DFT results

Ag8In (space group I4/mmm) by PET-MAD-S 1.6 (machine-learned potential) (remark: without LO-TO splitting) -> highest Γ-point phonon frequency 138 cm^-1
Co4InSn2Sb (space group I4/mmm) by MACE-MPA-0 (machine-learned potential) (remark: without LO-TO splitting) -> highest Γ-point phonon frequency 211 cm^-1
silver zinc arsenide (AgZn4As3) (space group R-3m) by PET-OMAD-S (machine-learned potential) (remark: without LO-TO splitting) -> highest Γ-point phonon frequency 214 cm^-1
ordered HfSn0.5Ge0.5O4 (space group Cmmm) by MACE-MPA-0 (machine-learned potential) (remark: without LO-TO splitting) -> highest Γ-point phonon frequency 750 cm^-1
Cd5Zn2S6Se (space group R3m) by Stillinger-Weber (force field) (remark: without LO-TO splitting) -> highest Γ-point phonon frequency 441 cm^-1
Heusler VFe2Al, biaxially strained by +1% in the (001) plane, cell otherwise fixed by PET-OMat-S (machine-learned potential) (remark: without LO-TO splitting) -> highest Γ-point phonon frequency 369 cm^-1
KAg2AsCl6 (space group R-3) by PET-MAD-S 1.6 (machine-learned potential) (remark: without LO-TO splitting) -> highest Γ-point phonon frequency 254 cm^-1
C28H20N2O4 (space group C2/c), under 3 GPa by HSE06+D3(BJ) (remark: without LO-TO splitting) -> highest Γ-point phonon frequency 3306 cm^-1
hafnium zirconium niobium sulfide (HfZr2NbS8) (space group C222) by MACE-MPA-0 (machine-learned potential) (remark: without LO-TO splitting) -> highest Γ-point phonon frequency 363 cm^-1
Mo-Co-Sn compound Mo3Co4Sn2 (space group P-3m1) by PET-OMat-S (machine-learned potential) (remark: without LO-TO splitting) -> highest Γ-point phonon frequency 220 cm^-1
Ag-Cu compound Ag7Cu (space group C2/m) by GFN1-xTB (tight binding) (remark: without LO-TO splitting) -> highest Γ-point phonon frequency 167 cm^-1
ordered CdS0.2Se0.2Te0.6 (space group R3m) by Stillinger-Weber (force field) (remark: without LO-TO splitting) -> highest Γ-point phonon frequency 338 cm^-1